| Formula | Symmetry | Case | Method | Result |
|---|---|---|---|---|
| ordered VSe₁.₅Te₀.₅ | P6̄m2 | on the lattice of Mo2Se3Te | PBEsol+DMFT | maximum long-time d-shell magnetic moment in the paramagnetic phase 0.890 μB; maximum instantaneous local moment of a d shell 2.073 μB; m*/m_band 1.740 |
| KLaTi₂O₆ | C2/m | +2% uniaxial strain along [010], other dimensions held | PBEsol+DMFT | maximum long-time d-shell magnetic moment in the paramagnetic phase 0.000 μB; maximum instantaneous local moment of a d shell 1.200 μB |
| Ni₂Cl₅F₃ | Cm | on the lattice of Pd2Cl5F3 | PBEsol+DMFT | maximum long-time d-shell magnetic moment in the paramagnetic phase 1.621 μB; maximum instantaneous local moment of a d shell 1.760 μB |
| NbAsS | Immm | - | PBEsol+DMFT | maximum long-time d-shell magnetic moment in the paramagnetic phase 0.188 μB; maximum instantaneous local moment of a d shell 1.687 μB; m*/m_band 1.143 |